DFT results

crystal, symmetry, case, functional, result
In3AlAs4, "P-43m, #215", -, r2SCAN+rVV10, net magnetic moment 0.0 μB per atom
Tl2ZrSe3, "P21/m, #11", -, r²SCAN, calculated band gap 0.7 eV
LiPrSb, "Pnma, #62", (210)-oriented surface, r²SCAN, work function 3.3 eV
MnNiSi2, "P21, #4", -, r2SCAN+DMFT at 600 K with a fixed double counting, "magnetic ions' share of the states at the poorer edge of the gap by DMFT, taken as 0 if there is no gap or a wide band sets it 0.00 %"
Ca2Mg(CO3)3, "P31c, #159", -, r²SCAN, density 2.80 g/cm³; energy above competing phases 12 meV/atom; cohesive energy 5.97 eV/atom
LiSiON, Pca21, -, r²SCAN, electronic permittivity by r2SCAN 3.18
Sr2Mg3H10, "C2/m, #12", -, r²SCAN, formation energy -0.4 eV per atom
Li2GeTe3, "Cc, #9", -, HSE, calculated least direct gap 1.37 eV
CaGe2O5, "P-1, #2", -, the RPA on formation and cohesion (on r2SCAN's orbitals), cohesive energy by the RPA 5.04 eV per atom; formation energy by the RPA -2.34 eV per atom
SrLa2Sc2O7, "I4/mmm, #139", -, HSE, calculated band gap 5.0 eV
cupric chromate, "Cmcm, #63", -, spin-polarised G₀W₀@r2SCAN (with r2SCAN+U's spin-orbit coupling added), splitting of the conduction edge between the spins by G0W0 from r2SCAN with spin-orbit coupling 0.00 eV; band gap by G0W0 from r2SCAN with spin-orbit coupling 2.01 eV; margin from the conduction edge up to the lowest empty d level by G0W0 from r2SCAN with spin-orbit coupling 0.00 eV
Ta3Ga2, "P4/mbm, #127", (100)-oriented surface, r²SCAN, work function 4.1 eV